| Formula | Case | Method | Remark | log10 of the net turnover frequency in s⁻¹ at 150 °C, neglecting competing reactions | log10 of the net turnover frequency in s⁻¹ at 250 °C, neglecting competing reactions | log10 of the net turnover frequency in s⁻¹ at 350 °C, neglecting competing reactions | log10 of the net turnover frequency in s⁻¹ at 450 °C, neglecting competing reactions |
|---|---|---|---|---|---|---|---|
| chlorinated monoclinic HfO2(-111), with 2.3 terminal Cl and 6.9 bridging Cl per nm² | reaction Ru(tmm)(CO)3 → Ru(tmm)(CO)2* + CO (Ru(tmm)(CO)3 = tricarbonyl(trimethylenemethane)ruthenium), 1.31 nm² cell, gas at 10 Pa | transition-state theory on optB88-vdW//r²SCAN+rVV10 | r2SCAN+rVV10 missed its lab check on sticking probabilities; includes the strain of a crowded layer | -13.4 | -10.6 | -8.7 | -7.3 |